Simulation summary

4H-SiC, defect pair of magnesium incorporated on the silicon sublattice and carbon on the silicon site, hexagonal and quasi-cubic Si sites, net spin 2 μB at charge 0 and 1 μB at charge -1, metastable configuration at charge -1 | HISS (remark: the spin is unsure; such values missed their lab check) | luminescence band width at 0 K for capture of an electron by the defect with charge 0 0.47 eV | FWHM at 0 K of the luminescence from hole capture by a centre of charge -1 0.40 eV